amorphous In-Zn-O with In:Zn = 5:1, H on metal at an O vacancy holding one H (charge -1; with two electrons trapped on metals) | HSE06 on r²SCAN geometries (remark: such values missed their lab check, which had only other elements; a learned potential made the glass; most sites may ionize in a larger cell; some sites aren't minima in HSE06; most sites are probably less stable than at charge +1) | magnitude of the ²H NQCC C_Q, 13-site average 0.053 MHz | min abs(C_Q) for ²H over 13 sites 0.022 MHz | highest absolute value of C_Q(²H) across 13 sites 0.078 MHz | 1σ variation over 13 sites in the unsigned ²H NMR quadrupolar coupling C_Q 0.019 MHz
amorphous Ga-Zn-O with Ga:Zn = 1:1, H on metal at interstitial H (charge -1) | LAK on r²SCAN geometries (remark: such values missed their lab check, which had only other elements; a learned potential made the glass; some sites aren't minima in HSE06; some sites include a lasting rearrangement of the glass; most sites probably have a lower form) | size of the quadrupole coupling C_Q of ²H, mean over the 19 sites where it's bonded to 2 Zn 0.060 MHz
amorphous In-Ga-Zn-O (In:Ga:Zn = 2:1:1), H on metal at an O vacancy holding one H (charge -1; with two electrons trapped on metals) | LAK on r²SCAN geometries (remark: such values missed their lab check, which had only other elements; a learned potential made the glass; most sites may ionize in a larger cell; some sites aren't minima in HSE06; some sites include a lasting rearrangement of the glass; most sites are probably less stable than at charge +1) | magnitude of the ²H NQCC C_Q, 34-site average 0.062 MHz | min abs(C_Q) for ²H over 34 sites 0.026 MHz | highest absolute value of C_Q(²H) across 34 sites 0.096 MHz | 1σ variation over 34 sites in the unsigned ²H NMR quadrupolar coupling C_Q 0.019 MHz | size of the quadrupole coupling C_Q of ²H, mean over the 3 sites where it's bonded to 1 In 0.058 MHz | size of the quadrupole coupling C_Q of ²H, mean over the 5 sites where it's bonded to 2 In 0.054 MHz
amorphous In-Ga-Zn oxide (In:Ga:Zn = 2:3:1), H on metal at an O vacancy holding two H (charge +2) | r2SCAN meta-GGA (remark: such values missed their lab check, which had only other elements; a learned potential made the glass; some sites include a lasting rearrangement of the glass) | magnitude of the ²H NQCC C_Q, 8-site average 0.074 MHz | min abs(C_Q) for ²H over 8 sites 0.062 MHz | highest absolute value of C_Q(²H) across 8 sites 0.102 MHz | 1σ variation over 8 sites in the unsigned ²H NMR quadrupolar coupling C_Q 0.013 MHz
amorphous InGaZnO4, H on metal at an O vacancy holding one H (charge -1; with two electrons trapped on metals) | r2SCAN meta-GGA (remark: such values missed their lab check, which had only other elements; a learned potential made the glass; most sites may ionize in a larger cell; some sites aren't minima in HSE06; some sites include a lasting rearrangement of the glass; most sites are probably less stable than at charge +1) | magnitude of the ²H NQCC C_Q, 66-site average 0.066 MHz | min abs(C_Q) for ²H over 66 sites 0.028 MHz | highest absolute value of C_Q(²H) across 66 sites 0.102 MHz | 1σ variation over 66 sites in the unsigned ²H NMR quadrupolar coupling C_Q 0.016 MHz | size of the quadrupole coupling C_Q of ²H, mean over the 7 sites where it's bonded to 1 Ga 0.077 MHz | mean absolute value of C_Q(H-2) over the 14 sites bonded to 1 Ga plus 1 Zn 0.071 MHz